First-principles data

PET-OMat-S (machine-learned potential) gives the (001) surface of W3GaAl3Ge2 (C2) (20.0 Å film) a surface energy of 1.75 J/m².

PBEsol gives the (010) facet of Hf2CoSn (P2_1/m) (film 3.6 angstroms in thickness) a density of states within about 0.2 eV of the Fermi level of 0.927 states/eV per atom.

SCAN+rVV10 gives Rb3NbSe3Te (R3m) a calculated widest gap near the Fermi level of 2.054 eV and a calculated gap between filled and empty levels of 2.054 eV.

vdW-DF-C09 predicts that the (010) facet of HfTi7N4 (Imm2) (film 10.4 angstroms in thickness) has a density of states within about 0.2 eV of the Fermi level of 0.773 states/eV per atom.

AM05 predicts that NaPoSeS (F222) has a calculated band gap of 0.00 eV.

r2SCAN gives the (010) surface of La2I5 (P21/m) (8.6 Å film) a surface energy of 0.27 J/m².

HSE06 predicts that the (100) facet of In4AlP2Sb3 (C2) (film 19.5 angstroms in thickness) has a calculated band gap of 1.38 eV.

r2SCAN gives the (11-20) surface of InAlPSb (P3m1) (6.4 Å film) an ionization potential of 5.37 eV.

r2SCAN gives the (110) facet of Sc5MnCu4 (P4/mmm) (film 6.7 angstroms in thickness) (remark: doubtful) a spin polarisation near the Fermi level of -1.84 %.

r²SCAN+rVV10 gives IrPdNi2Si2 (P4mm) a volume of 12.2 Å³ per atom.

r2SCAN predicts that the (10-11) surface of Rh2NiAl4 (R-3m) (14.1 Å film) has a surface energy of 2.08 J/m².

GFN1-xTB (tight binding) predicts that AlSi13C2Ge12 (P1) has a calculated widest gap near the Fermi level of 0.381 eV and a calculated gap between filled and empty levels of 0.000 eV.

r²SCAN+D3(BJ)-ATM predicts that SrLaCuTe3 (P2_1/m) has a mean electron mass of 0.47 electron masses.

r2SCAN predicts that the (11-20) facet of BaSrCuGe (R3m) (film 6.5 angstroms in thickness) has a density of states within about 0.2 eV of the Fermi level of 0.555 states/eV per atom.

HSE06 predicts that the (010) facet of Hf2TiMoN2 (Amm2) (film 14.9 angstroms in thickness) has a work function of 3.69 eV.

r2SCAN predicts that MgCd2SeTe2 (Imm2) has a lattice constant a of 4.517 Å, a lattice constant b of 4.525 Å and a lattice constant c of 18.95 Å.

r²SCAN+rVV10 gives a sulfur dopant on a phosphorus site in AsP (R-3m) (site fraction 1/26) a density of states within about 0.4 eV of the Fermi level of 0.177 states/eV per atom.

vdW-DF-cx predicts that Au substituting for Cu in HgBa2CuO4 (P4/mmm) (1 in 4) has a density of states within about 0.4 eV of the Fermi level of 0.089 states/eV per atom.

r2SCAN gives the neutral sulfur self-interstitial in Cu2CdGeS2Te2 (Fmm2) (32-atom supercell, referenced to the pure elements) a defect formation energy of 1.24 eV.

MEAM (force field) predicts that the (001) facet of CoPt2 (Cmcm) (film 3.8 angstroms in thickness) has a surface energy of 2.28 J/m².

r²SCAN+SOC predicts that a silver dopant on a tantalum site in L12 TaRh3 (site fraction 1/8) has a density of states within about 0.4 eV of the Fermi level of 0.697 states/eV per atom.

optB88-vdW predicts that the (11-20) facet of Ru6Pt (R-3m) (film 6.7 angstroms in thickness) has a density of states within about 0.2 eV of the Fermi level of 1.339 states/eV per atom.

MS0 predicts that Hf3RhCoCuAl3 (P-6) has a density of states within about 0.4 eV of the Fermi level of 0.404 states/eV per atom.

r²SCAN+D3(BJ) predicts that the (010) facet of MgZn3SeTe3 (Cm) (film 4.3 angstroms in thickness) (remark: doubtful: it includes the strain energy of another functional's geometry) has a surface energy of 0.36 J/m².